DFT results

Formula; Symmetry; System; Method; Remark; Result
A-site-ordered spinel CuInCr4Se8; -; spins tetrahedral; DFT (LDA); -; "largest spin moment on one atom 2.616 μB; energy relative to the parallel start 29.16 meV per Cr atom"
Ag2MnF6 (silver manganese fluoride); C2/m, #12; -; SOGGA11-X; -; largest spin moment on one atom 3.014 μB
VSn4S10 (vanadium tin sulfide); P-3m1, #164; -; DFT-HSE06; -; largest spin moment on one atom 1.218 μB
praseodymium oxysulfide; P-3m1, #164; +1.5% biaxial strain in the (11-20) plane, other dimensions held; MGGAC; -; largest spin moment on one atom 1.861 μB
TlNiAlF6; P312; +3.6% biaxial strain in the (0001) plane, other dimensions held; RS-DDH; -; largest spin moment on one atom 1.831 μB
La2FeHgO6 (lanthanum iron mercury oxide); R-3, #148; on the lattice of La2FeZnO6; DFT-HSE06; doubtful: the run may have ended in a false, metastable or unconverged electronic or spin state; largest spin moment on one atom 1.963 μB
KFeO6I; P312, #149; at 5 GPa; B1WC; -; largest spin moment on one atom 1.816 μB
rokühnite (H4FeO2Cl2); -; +3% uniaxial strain along [001], other dimensions held; vdW-DF-cx; -; "largest spin moment on one atom 3.533 μB; uniaxial stress, positive in tension 1.436 GPa"